When Pd3PtS4 (Fmmm) is calculated with HSE06 hybrid DFT (remark: doubtful: it includes the strain energy of another functional's geometry), the E$_{mix}$ (ref. PtS and PdS, both P42/mmc) is -0.188 meV/atom.